First-principles data

amorphous In-Ga-Zn-O (In:Ga:Zn = 1:3:2), In atom (bonded to 5 O; 3.67 Å from the defect) at an O vacancy holding two H (charge 0; as two H on metals; the missing O was bonded to 2 Ga and 1 Zn; nearest metals Ga at 1.7 Å, Zn at 2.0 Å, Ga at 2.0 Å, Ga at 3.1 Å and In at 3.4 Å) by DFT-r2SCAN (remark: not checked against measurements; a learned potential made the glass; with the core hole its sign may differ) → initial-state In 1s binding-energy shift (relative to its element's mean in the defect-free film) -0.04 eV, initial-state In 1s binding-energy shift (relative to the same atom without the defect) -0.13 eV
hexagonal VSi2(10-12) surface (#180), outer planes as cut: Si/VSi/V/VSi at depths of 0.0/0.4/0.8/1.2 Å by RPBE//rev-vdW-DF2 (remark: not checked against measurements) → surface energy (at mid-range chemical potentials) 2.39 J/m²
amorphous In-Ga-Zn-O (In:Ga:Zn = 1:1:4), O atom (bonded to 1 Ga and 3 Zn; 2.63 Å from the defect) at an O vacancy holding one H (charge -1; as H on metal; the missing O was bonded to 1 Ga and 3 Zn; nearest metals Ga at 1.7 Å, Zn at 2.0 Å, Zn at 2.5 Å, Zn at 2.6 Å and Zn at 3.3 Å) by DFT-r2SCAN (remark: not checked against measurements; a learned potential made the glass; it may ionize in a larger cell; metals trap two of the electrons, and in HSE06 such forms are almost never as stable as charge +1; includes a lasting rearrangement of the glass; without the cell's charged background, about 0.2 eV higher per unit of positive charge; with the core hole its sign may differ) → initial-state O 1s binding-energy shift (relative to its element's mean in the defect-free film) -0.11 eV, initial-state O 1s binding-energy shift (relative to the same atom without the defect) 0.32 eV
gaseous TaF4(NHMe), name: tetrafluoro(methylamido)tantalum by r2SCAN-D4//ωB97X-D3(BJ) (remark: not checked against measurements) → vertical ionization energy 10.10 eV, adiabatic ionization energy 9.08 eV, vertical electron affinity 0.38 eV, adiabatic electron affinity 0.56 eV, anion vertical detachment energy 1.23 eV
amorphous Al2O3 with 7.2 F/nm², reaction Al(OCH3)2* + F* + CH3OH(g) → Al(OCH3)3* + HF(g) at a top Al atom (originally bonded to 2 O and 2 F), in-plane supercell area: 1.11 nm2 by RPBE//r2SCAN+rVV10 (remark: not checked against measurements; a state may be metastable; one patch of a glass that a learned potential made; the surface is metastable, as it has a lower form) → reaction energy of the ligand's uptake 1.16 eV
am-SiO2 with a surface concentration of 4.1 Si-CH3 moieties per nm², Hf atom (bonded to 4 O, and to O of the surface) of intact adsorbed Hf(OMe)4, 0.69 nm⁻² coverage by r2SCAN on r2SCAN+rVV10 geometries (remark: one small patch, and a learned potential made the glass) → Bader charge of Hf (ground state) 2.57 e, Bader charge of Hf (with the core hole, counting its charge) 2.71 e, adsorbate's gain of Bader electrons with the core hole (which overstates the charge transfer) 0.17
reaction Ru(dmbd)(CO)3* → Ru(CO)3* + dmbd* on Ru(0001) precovered with 7.5 H per nm², 1.59 nm² cell, dmbd: 2,3-dimethylbutadiene by optB88-vdW//rev-vdW-DF2 (remark: the same calculation in rev-vdW-DF2 missed its lab check on clean surfaces' barriers; a ligand is bound by another atom than usual; DFT didn't follow the whole path) → activation barrier from the adsorbed reactant 1.41 eV
cubic NiSi2 (#225), freestanding 2.87 nm thick membrane with (100) surface orientation, made, 21 atomic layers thick, Si-terminated top and bottom, current in the [001] direction at 300 K by DFT-r2SCAN (remark: not checked against measurements) → ballistic conductance per width (Fermi level shifted by -0.2 eV) 17.9 G₀/nm, ballistic conductance per width (Fermi level shifted by -0.1 eV) 19.2 G₀/nm, ballistic conductance per width (Fermi level shifted by +0.1 eV) 21.5 G₀/nm, ballistic conductance per width (Fermi level shifted by +0.2 eV) 21.3 G₀/nm
gas-phase reaction CH3CH(CH3)NCHCHNH → CH3CHNCHCHNH + CH3 by ωB97M(2)//PBE0-D3(BJ) → reaction enthalpy at 298 K 309.5 kJ/mol
Y3Rh2Si3 (Cmcm), r2SCAN structure, axes a < b < c by LAK + Boltzmann transport with a constant mean free path (remark: not checked against measurements) → transverse orbital magnetoresistance Δρ/ρ (averaged over three axes, with field times mean free path at 100 T nm) 2.0 %, transverse orbital magnetoresistance Δρ/ρ (averaged over three axes, with field times mean free path at 1000 T nm) 51 %, longitudinal orbital magnetoresistance Δρ/ρ (averaged over three axes, with field times mean free path at 100 T nm) 0.80 %, longitudinal orbital magnetoresistance Δρ/ρ (averaged over three axes, with field times mean free path at 1000 T nm) 11 %
Si(100)-(2×1) with the dangling bond of every dimer atom saturated by one Cl, surface Cl atom (bonded to Si; 1.1 Å below the adsorbate-free surface's top heavy atom) beside intact adsorbed 1,3-dimethylimidazol-2-ylidene, 0.85 nm⁻² coverage by r2SCAN on r2SCAN+rVV10 geometries (remark: a bond of the surface opens) → Bader charge of Cl (ground state) -0.70 e, Bader charge of Cl (with the core hole, counting its charge) -0.05 e
InGaZnO4 in a low-density amorphous state at 5.53 g/cm³, O atom (bonded to 3 In and 1 Zn; 3.99 Å from the defect) at an O vacancy holding one H (charge +1; as H on metal; the missing O was bonded to 3 Ga and 1 Zn; nearest metals Ga at 2.1 Å, Zn at 2.2 Å, Ga at 2.4 Å, Ga at 2.5 Å and Ga at 3.1 Å) by LAK on r2SCAN geometries (remark: such values missed their lab check; a learned potential made the glass; the structure isn't a minimum in HSE06) → quadrupole coupling C_Q of ¹⁷O -2.39 MHz
the aqueous cleavage of the Si-Si bond of SiF3-SiH3 (a cluster model of silicon) by F⁻, 3 further explicit waters, etchant at 1 mol/L, associative path by LC-ωPBE-D3(BJ)/SMD//B3LYP-D4 (remark: this method missed its lab check; no saddle was found, so a constrained structure stands in for it; in ωB97M-V/SMD it lies below a neighboring minimum, so is no barrier from that side) → Gibbs energy of the first transition state relative to the separated reactants (Si-F forms, 25 °C) 34.4 kJ/mol
reaction Pt(cyclo[CCHCHCHCH])* → Pt* + cyclo[CCHCHCHCH]* on Si-terminated PtSi(011) (axes b < a < c) by harmonic transition-state theory on r2SCAN+rVV10//rev-vdW-DF2 (remark: the same calculation in rev-vdW-DF2 missed its lab check on barriers; the saddle has no imaginary mode on a rigid slab) → log10 of the forward rate constant in s⁻¹ (200 °C) 3.1, log10 of the forward rate constant in s⁻¹ (300 °C) 4.9, log10 of the forward rate constant in s⁻¹ (400 °C) 6.1, log10 of the backward rate constant in s⁻¹ (300 °C, per site at unit coverages) 9.9
rutile SnO2, Mo substitutional on Sn (MoSn) by DFT-HSE06 (remark: less sure for a partly filled d or f shell; the host's gap may be too narrow) → transition level above valence band (+2/+1) 1.16 eV, transition level below conduction band (+2/+1) 1.70 eV, transition level above valence band (+1/0) 2.69 eV, transition level below conduction band (+1/0) 0.17 eV
β-Si3N4(0001) slab capped with 6.0 NH2/nm² and 6.0 NH/nm², etch step (*N)2SiF2 + MeOH(g) → (*N)SiF2(OCH3) + *NH (MeOH breaking the Si-N back bond; once the site has reacted with 1 HF; the site also has a dative bond to *NH2), lateral cell size: 1.50 nm² by r2SCAN+rVV10 (remark: not checked against measurements) → adsorption energy before reaction (negative if bound) -0.62 eV
the gas-phase ion-pair formation e⁻ + CaH → Ca⁺ + H⁻ + e⁻ by B2GP-PLYP-D3(BJ)//ωB97X-D3(BJ) (remark: not checked against measurements) → thermochemical threshold energy at 0 K 7.07 eV
Cl(ads) on the (Al,Ni)-terminated (110) face of NiAl, most favorable site, 1.4 Cl atoms nm⁻² by r2SCAN+rVV10 on rescaled rev-vdW-DF2 geometries (remark: the same calculation in rev-vdW-DF2 missed its lab check on pure metals) → adsorption energy (Cl taken from gaseous HCl minus ½ H2, negative if exothermic) -1.14 eV
gas-phase dissociation InMe(NiPr2) → InMe + NiPr2 by PBE0-D3(BJ)//ωB97X-D3(BJ) (remark: not checked against measurements) → bond dissociation energy at 0 K 1.00 eV
hexagonal GaN, Sr substitutional on Ga (SrGa) by DFT-r2SCAN (remark: the spin is unsure) → unpaired electrons (charge +1) 2, unpaired electrons (charge 0) 1, unpaired electrons (charge -1) 0.0, local moment on the Sr atom (charge +1, in its PAW sphere) 0.14 μB
Cu2O(100) with 5.6 bridging OH per nm² (a model of copper's native oxide), carrying the product of O-H* + Ru(PhEt)(Et-chd) → O-Ru(PhEt)(Et-chd·H)*, reaction Ru(PhEt)(Et-chd·H)* + H2 → RuH(PhEt)* + Et-chd·H2, 1.43 nm² periodic slab model by r2SCAN+rVV10 (remark: not checked against measurements; a lower path may exist; a spin crossing wasn't calculated; an unconfirmed saddle; its electronic state is in doubt; the path was followed in a higher electronic state; the saddle may be that of another motion) → activation barrier (from the adsorbed state) 0.89 eV, transition-state energy (relative to the separated reactants) 0.78 eV
gas-phase dissociative electron attachment e⁻ + InMe(NEtMe) → InMe⁻ + NEtMe by B2GP-PLYP-D3(BJ)//ωB97X-D3(BJ) (remark: not checked against measurements) → thermochemical threshold energy at 0 K 0.96 eV
β-SiC, Al substitutional on C (AlC) by G0W0 from r2SCAN + r2SCAN relaxation energies (remark: a charge may not be stable; an unsure finite-size correction; not converged with the cell's size; not checked against measurements) → transition level above valence band (+5/+4) 0.06 eV
the gas-phase dissociative ionization e⁻ + tBu-dad → (CH3)3CNCH⁺ + (CH3)3CNCH + 2 e⁻, parent molecule: 1,4-di-tert-butyl-1,4-diazabutadiene by ωB97M-V//ωB97X-D3(BJ) → thermochemical threshold energy at 0 K 9.68 eV
gaseous Pt(CO)2(PF3), name: dicarbonyl(trifluorophosphine)platinum by ωB97M-V//ωB97X-D3(BJ) → F 2p share of the orbital emptied by vertical ionization 5 %, share of the orbital emptied by vertical ionization that lies outside the free atoms' occupied shells 5 %, root-mean-square radius of the orbital emptied by vertical ionization 1.9 Å
tetragonal polymorph of ZrO2 (P42/nmc) with 3.12% of its cation sites taken by Ba and 6.25% by Nb, no applied stress, one SQS realization with cell contents Zr29Nb2BaO64 by DFT-PBEsol (remark: not checked against measurements; the tetragonal cell is distorted, and is tetragonal only on average; the cell is held, and may deform if free) → mean optical permittivity 5.62
reaction Zn(N(CH3)2)(C2H5)* → Zn(N(CH3)2)* + C2H5* on Mo(110) by optB88-vdW//rev-vdW-DF2 (remark: the same calculation in rev-vdW-DF2 missed its lab check) → activation barrier from the adsorbed reactant 0.38 eV, energy of the transition state relative to the gas-phase reactant -2.39 eV
bare W(110) slab, tricarbonyl(cycloheptatriene)molybdenum adsorbed on a full inhibitor layer of 3-hexyne (bound by hexyne → C6H9* + ½ H2; 3.4 per nm²), 1.48 nm² periodic slab model by rev-vdW-DF2//r2SCAN+rVV10 (remark: not checked against measurements) → molecular adsorption energy (negative if bound) -0.52 eV
YSi (Cmcm), interstitial Si by DFT-r2SCAN (remark: not checked against measurements; a lower path may exist) → migration volume (along c) 4.4 Å³, Vineyard attempt frequency (along c) 6.5 THz, magnitude of the saddle's imaginary frequency (along c) 3.2 THz
H2S/Co(0001), clean surface, molecularly adsorbed at 1.19 per nm² by RPBE (remark: the same calculation in r2SCAN+rVV10 missed its lab check; at best metastable, as a reacted form is lower in r2SCAN+rVV10) → adsorption energy (negative if bound) -0.18 eV
N dangling bond (backed by two Al and one Ga) with O in place of the N near the interface of SiO2 on the polar faces of Al0.25Ga0.75N, 1.0 Å deep in Al0.25Ga0.75N, interface 2, N-face (000-1) Al0.25Ga0.75N/SiO2 by DFT-HSE06 (remark: one site in one model; shallow levels aren't counted) → stable charge across the gap of Al0.25Ga0.75N 0.00 e
amorphous In-Ga-Zn oxide (In:Ga:Zn = 1:4:1), Ga atom (with a share of the trapped electrons; neighbours O at 1.91, 1.99, 2.05 and 2.06 Å; nearest metal Ga at 2.51 Å; 1.42 Å from the defect) at an O vacancy (charge 0; the missing O was bonded to 3 Ga; nearest metals Ga at 1.4 Å, Ga at 1.6 Å, Ga at 2.1 Å, Ga at 2.8 Å and Ga at 3.4 Å) by LAK ΔSCF on r2SCAN geometries (remark: not checked against measurements; a learned potential made the glass) → core-level Ga 2p binding-energy shift (relative to its element's mean in the defect-free film) -0.41 eV